DFT results

Within LDA, a (11-20)-oriented surface of In2AsP in P3m1, trigonal (6.3 Å thin film) is found to have a γ_surf of 0.7 J/m2.